{"compound": "TlBO2(100) surface", "space_group": "P41", "method": "r2SCAN+rVV10", "surface energy γ [J m-2]": 0.33}
{"compound": "La3In2Se5(010) surface", "space_group": "Cmmm", "method": "rev-vdW-DF2", "surface energy γ [J m-2]": 0.26}
{"compound": "GeS2(01-11) surface", "space_group": "P3221", "method": "r2SCAN+rVV10", "surface energy γ [J m-2]": 0.34}
{"compound": "ZnWN2(10-17) surface", "space_group": "R3m", "method": "r²SCAN", "remark": "perhaps lowered by a distortion", "surface energy γ [J m-2]": 1.97}
{"compound": "K3Cr2V2F13(101) surface", "space_group": "I4/mmm", "method": "r²SCAN", "surface energy γ [J m-2]": 0.37}
{"compound": "pyrochlore Dy2Ge2O7(111) surface", "method": "r²SCAN", "remark": "may be polar", "surface energy γ [J m-2]": 1.78}
{"compound": "CaRh3As2", "space_group": "C2/m", "system": "(40-1) surface", "method": "r²SCAN", "surface energy γ [J m-2]": 1.43}
{"compound": "CsRh3O6(120) surface", "space_group": "P-4", "method": "r²SCAN", "surface energy γ [J m-2]": 0.72}
{"compound": "Ti2Mo2GeC3", "space_group": "P63/mmc", "system": "(10-12) surface", "method": "r²SCAN", "surface energy γ [J m-2]": 1.94}
{"compound": "Li2PdAl(111) surface", "space_group": "F-43m", "method": "r²SCAN", "surface energy γ [J m-2]": 0.81}
{"compound": "LaAgTi2O6(01-15) surface", "space_group": "R32", "method": "r²SCAN", "surface energy γ [J m-2]": 0.94}
{"compound": "YCuI4(221) surface", "space_group": "P4/nbm", "method": "r2SCAN+D4", "surface energy γ [J m-2]": 0.15}
{"compound": "K4ZnO3(001) surface", "space_group": "Cc", "method": "r²SCAN", "remark": "perhaps lowered by a distortion", "surface energy γ [J m-2]": 0.50}
{"compound": "In4Nb7Mo5O24(001) surface", "space_group": "Cm", "method": "r²SCAN", "remark": "perhaps lowered by a distortion", "surface energy γ [J m-2]": 0.13}
{"compound": "Cu3Ga(30-31) surface", "space_group": "P63/mmc", "method": "r2SCAN+rVV10", "surface energy γ [J m-2]": 1.67}
{"compound": "MnFeB(001) surface", "space_group": "Fmmm", "method": "r²SCAN", "surface energy γ [J m-2]": 2.53}
{"compound": "Sr4Zn3Si3O13", "space_group": "P-43n", "system": "(111) surface", "method": "r²SCAN", "surface energy γ [J m-2]": 0.85}
{"compound": "Ca2Pb2MgSnTe6(131) surface", "space_group": "C2/m", "method": "r2SCAN+rVV10", "surface energy γ [J m-2]": 0.36}
{"compound": "BaSrHfGeO6(110) surface", "space_group": "F-43m", "method": "r²SCAN", "surface energy γ [J m-2]": 1.57}
{"compound": "Pb2Ac2O7", "space_group": "Fd-3m", "system": "(110) surface", "method": "r2SCAN+rVV10", "surface energy γ [J m-2]": 1.45}
{"compound": "SrAgAsO4(010) surface", "space_group": "Cmcm", "method": "r²SCAN", "surface energy γ [J m-2]": 0.64}
{"compound": "Co3Si(10-10) surface", "space_group": "P63/mmc", "method": "r²SCAN", "surface energy γ [J m-2]": 1.77}
{"compound": "Na3La(O2)3(11-1) surface", "space_group": "P1", "method": "r²SCAN", "remark": "perhaps lowered by a distortion", "surface energy γ [J m-2]": 0.70}
{"compound": "D019 Co3Pt", "space_group": "P63/mmc", "system": "(0001) surface", "method": "r²SCAN", "surface energy γ [J m-2]": 2.10}